Computed values

## Ti<sub>3</sub>Mo<sub>4</sub> (C2/m, monoclinic)
PET-OMat-S (machine-learned potential) results
remark: without LO-TO splitting
ω<sub>max</sub>(Γ): 252 1/cm

## Ti<sub>2</sub>HfCN<sub>2</sub> (P-3m1, trigonal)
MACE-MPA-0 (machine-learned potential) results
remark: without LO-TO splitting
ω<sub>max</sub>(Γ): 579 1/cm

## C (R-3m, rhombohedral), ultrathin sheet, 4-layer-thick film
LDA results
remark: doubtful; without LO-TO splitting
ω<sub>max</sub>(Γ): 1616 1/cm

## ScV<sub>2</sub>N<sub>2</sub>Br (P-6m2, hexagonal)
SevenNet-l3i5 (machine-learned potential) results
remark: without LO-TO splitting
ω<sub>max</sub>(Γ): 439 1/cm

## TiBrCl (P4/nmm, tetragonal)
LDA results
remark: without LO-TO splitting
ω<sub>max</sub>(Γ): 248 1/cm

## RhIrO4 (Cmmm)
GGA-PBE results
remark: without LO-TO splitting
ω<sub>max</sub>(Γ): 718 1/cm

## CsKH2F4 (I422)
GGA-PBEsol results
remark: without LO-TO splitting
ω<sub>max</sub>(Γ): 1634 1/cm

## Hf4CN3 (C2/m)
SevenNet-0 (machine-learned potential) results
remark: without LO-TO splitting
ω<sub>max</sub>(Γ): 584 1/cm

## Mg<sub>2</sub>SnSiN<sub>4</sub> (I-4, tetragonal)
MACE-MPA-0 (machine-learned potential) results
remark: without LO-TO splitting
ω<sub>max</sub>(Γ): 700 1/cm

## Bi<sub>2</sub>Sb<sub>2</sub>SeTe<sub>5</sub> (Pm, monoclinic)
PET-OMat-S+D3(BJ) (machine-learned potential) results
remark: without LO-TO splitting
ω<sub>max</sub>(Γ): 165 1/cm

## NaLiY<sub>2</sub>Se<sub>4</sub> (C2/m, monoclinic)
MACE-MPA-0 (machine-learned potential) results
remark: without LO-TO splitting
ω<sub>max</sub>(Γ): 243 1/cm

## Hf3ZrCN (Amm2)
GGA-PBEsol results
remark: without LO-TO splitting
ω<sub>max</sub>(Γ): 629 1/cm